First-principles data

## BSi2P [I-42d], at 4 GPa
vdW-DF3-opt1 results
lowest Γ-point phonon frequency excluding acoustic modes (imaginary reported as negative): 195.4 cm-1

## ScAuO2 [R-3m]
DFT (PBEsol) results
lowest Γ-point phonon frequency excluding acoustic modes (imaginary reported as negative): 110.2 cm-1
average ε∞: 7.627
static refractive index n(0) averaged over directions: 2.762

## GaAl3N3As [P3m1], (0001)-plane biaxial strain: -2.4%, cell clamped out of plane
DFT (r2SCAN) results
lowest Γ-point phonon frequency excluding acoustic modes (imaginary reported as negative): 64.11 cm-1

## Pb3SnS4 [R-3m], (0001)-plane biaxial strain: +2.4%, cell clamped out of plane
DFT (LDA) results
lowest Γ-point phonon frequency excluding acoustic modes (imaginary reported as negative): -59.48 cm-1

## WAlS4 [Cmmm]
DFT (PBEsol) results
lowest Γ-point phonon frequency excluding acoustic modes (imaginary reported as negative): -137.9 cm-1

## L12 TaRh3
DFT (LDA) results
lowest Γ-point phonon frequency excluding acoustic modes (imaginary reported as negative): 133.0 cm-1

## SrRu2SiP [I4mm]
DFT (PBEsol) results
lowest Γ-point phonon frequency excluding acoustic modes (imaginary reported as negative): 133.3 cm-1
phonon-limited in-plane resistivity ρab at 300 K: 22.11 μΩ cm
c-axis electron-phonon resistivity at 300 K: 16.06 μΩ cm
e-ph coupling constant: 0.293
electron mean free path at 300 K: 8.478 nm

## TaW3 [Immm], (001) in-plane biaxial strain of -2%
PET-OMAD-S (machine-learned potential) results
lowest Γ-point phonon frequency excluding acoustic modes (imaginary reported as negative): 131.2 cm-1

## CaBeF4 (calcium fluoroberyllate) [I41/a], [110]–[001] shear strain: +3.6%
DFT (r2SCAN) results
lowest Γ-point phonon frequency excluding acoustic modes (imaginary reported as negative): 140.8 cm-1
average ε∞: 2.137
static refractive index n(0) averaged over directions: 1.462
lab value: unstrained CaBeF4 (I41/amd): refractive index = 1.393 (at 589 nm, greatest principal value)

## GdScO2 [R-3m], at 8 GPa
DFT (PBEsol) results
lowest Γ-point phonon frequency excluding acoustic modes (imaginary reported as negative): 127.2 cm-1

## YNiLiSi2 [I-4m2]
DFT (PBEsol) results
lowest Γ-point phonon frequency excluding acoustic modes (imaginary reported as negative): 150.3 cm-1

## CsGeSbCl6 [P312]
DFT (LDA) results
lowest Γ-point phonon frequency excluding acoustic modes (imaginary reported as negative): -45.66 cm-1

## ICl3 (iodine trichloride) [P-1], at 2 GPa
rVV10 results
lowest Γ-point phonon frequency excluding acoustic modes (imaginary reported as negative): 56.50 cm-1

## Hf3TaCN3 [Immm]
DFT (PBEsol) results
lowest Γ-point phonon frequency excluding acoustic modes (imaginary reported as negative): 97.60 cm-1
e-ph coupling constant: 0.736
electron mean free path at 300 K: 5.255 nm

## ordered Si0.125Ge0.875 [P-4m2]
hybrid DFT (HSE06) results
lowest Γ-point phonon frequency excluding acoustic modes (imaginary reported as negative): 75.12 cm-1

## AgPbAsO4 [P-1]
DFT (r2SCAN) results
lowest Γ-point phonon frequency excluding acoustic modes (imaginary reported as negative): 44.51 cm-1
average ε∞: 4.450
static refractive index n(0) averaged over directions: 2.110